Computed values

Compound, Space group, Functional, Result
monoclinic Al6ZnPd2, "C2/m, #12", r²SCAN, magnitude of e²qQ/h at the Zn site 4.93 MHz; highest nuclear quadrupole resonance frequency of zinc 1.36 MHz
rhombohedral Ni9Mg2Ba, "R-3m, #166", r²SCAN, magnitude of e²qQ/h at the Mg site 0.738 MHz; highest nuclear quadrupole resonance frequency of magnesium 0.221 MHz
trigonal Re2EuO8, "P-3m1, #164", r2SCAN+rVV10, magnitude of e²qQ/h at the Re site 593 MHz; highest nuclear quadrupole resonance frequency of rhenium 178 MHz
CaV2O6, P-31m, r²SCAN, magnitude of e²qQ/h at the V site 0.907 MHz; highest nuclear quadrupole resonance frequency of vanadium 0.194 MHz; Vzz at the O nucleus 0.81 ×10²¹ V/m²; O-site field-gradient asymmetry parameter 0.24; magnitude of e²qQ/h at the O site 0.500 MHz; highest nuclear quadrupole resonance frequency of oxygen 0.148 MHz